## OH-terminated amorphous SiO2 (4.1 OH nm⁻²), reaction (O)2Zr(C5H5)(NMe2)* + H2O → (O)2Zr(C5H5)(OH)* + HNMe2 (co-reactant's ligand exchange; following O-H* + ZrCp(NMe2)3 → O-Zr(C5H5)(NMe2)2* + HNMe2 and then O-H* + O-Zr(C5H5)(NMe2)2* → (O)2Zr(C5H5)(NMe2)* + HNMe2; the grafted Zr is bonded to two O of the surface), simulation box cross-sectional area: 1.45 nm2
HSE06-D3(BJ)//r²SCAN+rVV10 results
remark: not checked against measurements; one patch of a glass that a learned potential made; the reference surface relaxed to a lower form
energy of adsorption of the unreacted species (exothermic taken as negative): -0.65 eV
reaction energy with reactants and products at infinite separation: -0.33 eV
reaction energy at the best site found, after byproduct desorption and relative to the separated reactants: -0.30 eV
ΔE_rxn from separated reactants to products still adsorbed on the surface: -0.95 eV
desorption energy E_des of the gaseous product: 0.63 eV

## Si(110), with one H on each top Si atom, etch step (*Si)(*SiH)2Si(NH2) + H2O(g) → (*Si)(*SiH)Si(NH2)(OH) + *SiH2 (H2O breaking the Si-Si chain bond), 1.25 nm² cell
RPBE//r²SCAN+rVV10 results
remark: not checked against measurements
adsorption energy of the pre-reaction complex (negative if exothermic): -0.10 eV
E(product) − E(separated reactants): 1.05 eV
energy of reaction from isolated reactants to product at the most favorable site sampled: 1.03 eV

## hydroxylated β-Ga2O3(010) with 5.8 terminal and 5.8 bridging OH/nm², reaction O-GaEt2* + O3 → O-GaEt(OOOEt)* (oxidant's insertion; following O-H* + GaEt3 → O-GaEt2* + C2H6; the grafted Ga is bonded to one O and one OH of the surface), slab model with a 1.37 nm² lateral cell
RPBE//r²SCAN+rVV10 results
remark: not checked against measurements; an electron probably moves on adsorption; its electronic state is in doubt; the surface has already gained unpaired spins
precursor-state adsorption energy before reaction (negative = bound): -0.34 eV

## β-Si3N4(0001) (NH2: 6.0/nm², NH: 6.0/nm²), reaction N-H* + SiH3(NEt2) → N-SiH3* + HNEt2 (first ligand exchange), simulation box cross-sectional area: 1.50 nm2
HSE06-D3(BJ)//r²SCAN+rVV10 with a ωB97M-V cluster correction results
remark: not checked against measurements
energy of adsorption of the unreacted species (exothermic taken as negative): -0.56 eV
reaction energy with reactants and products at infinite separation: -0.47 eV
ΔE_rxn from separated reactants to products still adsorbed on the surface: -0.77 eV
desorption energy E_des of the gaseous product: 0.30 eV

## Pd(111) clean surface, reaction H2O → OH* + H* (dissociative adsorption), slab model with a 1.05 nm² lateral cell
r²SCAN+rVV10 results
remark: not checked against measurements; r2SCAN+rVV10's magnetism here may be an artefact
precursor-state adsorption energy before reaction (negative = bound): -0.53 eV
energy of the product relative to the separated reactants: -0.15 eV
reaction energy for the lowest-energy site found, from separated reactants to product: -0.29 eV

## LiF(100), ligand transfer F* + Al(C2H5)3 → C2H5* + AlF(C2H5)2, which hands C2H5 to a top Li atom (originally bonded to 5 F), 1.18 nm² cell
RPBE//r²SCAN+rVV10 results
remark: not checked against measurements
adsorption energy of the unreacted molecule (negative = exothermic): 0.06 eV
ΔE (separated reactants → separated products): 1.76 eV
reaction energy to the adsorbed products, referenced to the separated reactants, excluding desorption: 1.87 eV
desorption energy (E_des) of the gas-phase product: -0.11 eV

## Ge(111) covered by 1 ML H (one per top Ge atom), etch step I2(g) → I (on its neighbour I) + I (on the site's own Ge), with the surface's Ge-I parted (the first reaction of I2 near the Ge-Ge back bond of (*Ge)GeI3; once the site has reacted with 2 HI), periodic surface cell, 1.25 nm² in area
rev-vdW-DF2//r²SCAN+rVV10 results
remark: not checked against measurements
adsorption energy of the unreacted molecule (negative = exothermic): -0.70 eV
E(product) − E(separated reactants): -0.68 eV

## unpassivated clean GaAs(110) surface, reaction Zn(C2H5)2(g) → ZnC2H5* + C2H5* (dissociative adsorption; ZnC2H5 goes to the As atom and C2H5 to the Ga atom) at two top atoms that face each other across a trough (bare Ga and bare As), slab model with a 1.35 nm² lateral cell
r²SCAN+rVV10 results
remark: not checked against measurements
precursor-state adsorption energy before reaction (negative = bound): -1.00 eV
energy of the product relative to the separated reactants: -1.16 eV

## hydroxylated m-HfO2(001) with 7.6 bridging OH per nm², reaction O-H* + SiH2(NEt2)2 → O-SiH2(NEt2)* + HNEt2 (first ligand exchange), simulation box cross-sectional area: 1.06 nm2
HSE06-D3(BJ)//r²SCAN+rVV10 results
remark: not checked against measurements
energy of adsorption of the unreacted species (exothermic taken as negative): -1.76 eV
reaction energy with reactants and products at infinite separation: -1.01 eV
reaction energy at the best site found, after byproduct desorption and relative to the separated reactants: -1.35 eV
ΔE_rxn from separated reactants to products still adsorbed on the surface: -1.70 eV
desorption energy E_des of the gaseous product: 0.69 eV

## α-Al2O3(0001) hydroxylated to 15.3 bridging OH/nm², reaction O-H* + Pt(MeCp)Me3 → O-Pt(MeCp)Me2* + CH4 (first ligand exchange), simulation box cross-sectional area: 1.37 nm2
rev-vdW-DF2//r²SCAN+rVV10 results
remark: not checked against measurements
energy of adsorption of the unreacted species (exothermic taken as negative): -0.68 eV
reaction energy with reactants and products at infinite separation: -0.23 eV
reaction energy at the best site found, after byproduct desorption and relative to the separated reactants: -0.81 eV
ΔE_rxn from separated reactants to products still adsorbed on the surface: -0.41 eV
desorption energy E_des of the gaseous product: 0.19 eV

## CaF2 surface with (111) orientation, ligand transfer F* + AlCl(CH3)2 → CH3* + AlFCl(CH3), which hands CH3 to a top Ca atom (originally bonded to 7 F), periodic surface cell, 1.52 nm² in area
ωB97M-V//r²SCAN+rVV10 results
remark: not checked against measurements
adsorption energy of the unreacted molecule (negative = exothermic): -1.74 eV
ΔE (separated reactants → separated products): 1.19 eV

## H-precovered 4H-SiC(000-1) surface with bilayer steps, bare only where the reaction needs open sites, reaction H(g) + CH3* → CH4(g) (abstraction by a radical) at a surface Si atom at a step's edge, H on an adjacent Si, 2.62 nm² surface cell
rev-vdW-DF2//r²SCAN+rVV10 results
remark: not checked against measurements
precursor-state adsorption energy before reaction (negative = bound): -0.10 eV
reaction energy to the adsorbed product state, referenced to the separated reactants, before desorption: -1.38 eV
E_des of the gaseous product: 0.14 eV

## β-ZrF4(100), ligand transfer F* + AlCl(CH3)2 → CH3* + AlFCl(CH3), which hands CH3 to a top Zr atom (originally bonded to 6 F; already with 1 CH3 in place of as many F), 1.54 nm² cell
rev-vdW-DF2//r²SCAN+rVV10 results
remark: not checked against measurements
adsorption energy of the unreacted molecule (negative = exothermic): -1.38 eV
reaction energy to the adsorbed products, referenced to the separated reactants, excluding desorption: -0.44 eV
ΔE (separated reactants → separated products, most stable surface structure found): 0.61 eV

## hydroxylated anatase TiO2(001), with 4.7 terminal OH per nm², reaction O-H* + Ti(C5Me5)(OMe)3 → O-Ti(OMe)3* + C5Me5H (first ligand exchange), 1.28 nm² cell
ωB97M-V//r²SCAN+rVV10 results
remark: not checked against measurements
precursor-state adsorption energy before reaction (negative = bound): -1.35 eV
energy of the separated products relative to the separated reactants: -0.61 eV
E(separated products, best site found) − E(separated reactants): -1.35 eV
reaction energy to the adsorbed product state, referenced to the separated reactants, before desorption: -0.54 eV
E_des of the gaseous product: -0.07 eV

## Cu(110) clean surface, reaction H2 → H* + H* (dissociative adsorption), slab model with a 1.08 nm² lateral cell
r²SCAN+rVV10 results
remark: not checked against measurements
precursor-state adsorption energy before reaction (negative = bound): -0.17 eV
energy of the product relative to the separated reactants: -0.62 eV

## InF3 surface with (01-12) orientation, ligand transfer F* + AlCl(CH3)2 → Cl* + AlF(CH3)2, which hands Cl to a top In atom (originally bonded to 6 F; already with 1 Cl in place of as many F), periodic surface cell, 1.17 nm² in area
ωB97M-V//r²SCAN+rVV10 results
remark: not checked against measurements
adsorption energy of the unreacted molecule (negative = exothermic): -2.11 eV

## bare GaN(10-10) surface, reaction WF6 → WF5* + F* (dissociative adsorption), slab model with a 0.99 nm² lateral cell
HSE06-D3(BJ)//r²SCAN+rVV10 results
remark: not checked against measurements
precursor-state adsorption energy before reaction (negative = bound): -2.56 eV
energy of the product relative to the separated reactants: -2.48 eV

## fluorine-passivated wurtzite ZnO(10-10) with 11.9 fluorine atoms per nm², ligand transfer F* + BF2Cl → Cl* + BF3, which hands Cl to a top Zn atom (originally bonded to 4 F and 1 O), periodic surface cell, 1.34 nm² in area
ωB97M-V//r²SCAN+rVV10 results
remark: not checked against measurements; the surface is metastable, as it has a lower form
adsorption energy of the unreacted molecule (negative = exothermic): -1.01 eV
ΔE (separated reactants → separated products): -1.17 eV
reaction energy to the adsorbed products, referenced to the separated reactants, excluding desorption: -2.03 eV
desorption energy (E_des) of the gas-phase product: 0.86 eV

## Si0.5Ge0.5(100)-(2×1), with one F on each dimer atom, etch step (*Si)GeF3 + F2(g) → *SiF + GeF4(g) (F2 breaking the last Ge-Si back bond; once the site has reacted with 2 F2), at a site where one Ge atom starts bonded to F at 1.70, F at 1.74, F at 1.75, Si at 2.38 Å, 1.22 nm² cell
RPBE//r²SCAN+rVV10 results
remark: not checked against measurements; one random arrangement of the alloy
adsorption energy of the unreacted molecule (negative = exothermic): 0.19 eV

## hydroxylated bixbyite In2O3(111) with 3.4 bridging OH/nm², reaction O-H* + InI3 → O-InI2* + HI (first ligand exchange), slab model with a 1.78 nm² lateral cell
r²SCAN+rVV10 results
remark: not checked against measurements
precursor-state adsorption energy before reaction (negative = bound): -2.53 eV
energy of the separated products relative to the separated reactants: -0.32 eV
E(separated products, best site found) − E(separated reactants): -0.41 eV

## hydroxylated rutile SnO2(110), with 4.7 terminal OH and 4.7 bridging OH per nm², reaction O-InEt2* + H2O → O-InEt(OH)* + C2H6 (co-reactant's ligand exchange; following O-H* + InEt3 → O-InEt2* + C2H6; the grafted In is bonded to one O and one OH of the surface), 1.29 nm² cell
RPBE//r²SCAN+rVV10 results
remark: not checked against measurements; sensitive to the slab's thickness
precursor-state adsorption energy before reaction (negative = bound): -0.38 eV
energy of the separated products relative to the separated reactants: -1.12 eV
reaction energy to the adsorbed product state, referenced to the separated reactants, before desorption: -0.90 eV
E_des of the gaseous product: -0.22 eV

## monolayer MoS2, with one top S in 16 missing, reaction ZnEt2 → ZnEt* + Et* (dissociative adsorption), slab model with a 1.40 nm² lateral cell
r²SCAN+rVV10 results
remark: not checked against measurements
precursor-state adsorption energy before reaction (negative = bound): -0.60 eV
reaction energy for the lowest-energy site found, from separated reactants to product: 0.30 eV

## hydroxylated m-ZrO2(-111) with 4.5 bridging OH per nm², reaction O-Zr(OtBu)3* + H2O → O-Zr(OH)(OtBu)2* + tBuOH (co-reactant's ligand exchange; following O-H* + Zr(OtBu)4 → O-Zr(OtBu)3* + tBuOH; the grafted Zr is bonded to two O of the surface), simulation box cross-sectional area: 1.33 nm2
RPBE//r²SCAN+rVV10 results
remark: not checked against measurements
energy of adsorption of the unreacted species (exothermic taken as negative): -0.49 eV
reaction energy with reactants and products at infinite separation: -1.13 eV
ΔE_rxn from separated reactants to products still adsorbed on the surface: -0.07 eV
desorption energy E_des of the gaseous product: -1.06 eV

## amorphous AlOF, ligand transfer F* + SiBr4 → Br* + SiFBr3, which hands Br to a top Al atom (originally bonded to 4 F and 2 O), 1.39 nm² cell
HSE06-D3(BJ)//r²SCAN+rVV10 results
remark: not checked against measurements; one site of one small amorphous model; the starting site has a lower form
adsorption energy of the unreacted molecule (negative = exothermic): -0.77 eV
ΔE (separated reactants → separated products): -0.24 eV
reaction energy to the adsorbed products, referenced to the separated reactants, excluding desorption: -0.10 eV